Simulation summary

1. Al7BN8 (Cm), bismuth atom occupying a boron lattice site, ordered phase of the alloy: HSE06 (remark: spin-orbit coupling matters here, and is left out; the host's gap may be too narrow) E(+2/+1) - E_VBM 1.46 eV, E_CBM - E(+2/+1) 3.59 eV, E(+1/0) - E_VBM 1.92 eV, donor ionization energy (+1/0) 3.12 eV, E(0/-2) - E_VBM 4.09 eV, E_CBM - E(0/-2) 0.95 eV
2. Ga2O3 in the amorphous state, O atom (of a hydroxyl; neighbours Ga at 1.86 Å (which has 4 O), Ga at 1.95 Å (5 O); H at 1.009 Å; 1.01 Å from the defect) at an O vacancy holding two H (charge +2; as one H on metal and a hydroxyl; the missing O was bonded to 3 Ga; nearest metals Ga at 1.7 Å, Ga at 2.1 Å, Ga at 2.9 Å, Ga at 3.3 Å and Ga at 3.4 Å): HSE06 on r2SCAN geometries (remark: such values missed their lab check; a learned potential made the glass) ¹⁷O QCC (C_Q) 5.44 MHz, quadrupolar asymmetry parameter η_Q 0.55